Computed values

hematite (Fe2O3), at 2.5 gigapascals; r2SCAN+rVV10 (remark: doubtful: the run may have ended in a false, metastable or unconverged electronic or spin state); net magnetic moment μ 1.15 Bohr magnetons per atom [experimental value: Fe2O3 (α (hematite), R-3c) at ambient pressure: saturation moment per atom = 0.002 μB (in a saturating field, along perpendicular to [111], weak ferromagnetic moment of canted antiferromagnet)]